First-principles data

Nb2Ni(101) surface in I4/mcm, 11.4 Å thick by HISS (remark: doubtful: it includes the strain energy of another functional's geometry) → surface energy 2.8 J/m2
Hf2Se10Ti2V in C2/m, nanosheet, 2-layer stack by r2SCAN+D3(BJ) → work function 5.8 eV
CdSe (cadmium selenide) in P42/mnm, (001) facet, 8.6 Å thick by HISS → electron affinity 3.9 eV [measured: CdSe (wurtzite, P63mc): electron affinity 4.95 eV (300 K)]
NbS5SeSn2 in P1, point defect Ga_Sn (next to 6 S), 1 of 8 replaced by rVV10 → density of states within about 0.4 eV of the Fermi level 0.236 states/eV per atom